DFT results

1. Co(CO)3(NO) adsorbed on Al/Co-terminated CoAl(110) precovered with 4.4 CH3 per nm², 0.91 nm² cell: optB88-vdW//rev-vdW-DF2 (remark: a rough estimate, and no saddle) E_pen through the adlayer (relative to the gas phase) 0.22 eV